Computed values

Crystal & System & Method & Remark & Shortest W-Nb bond length between adsorbate and surface [Å] \\
\hline
WF$_6$/Nb(110), clean surface & not dissociated, surface concentration 0.81E14 cm-2 & rev-vdW-DF2 & partly dissociated, with a bond stretched by over 18%; at best metastable, as a reacted form is lower in r2SCAN+rVV10 & 2.83 \\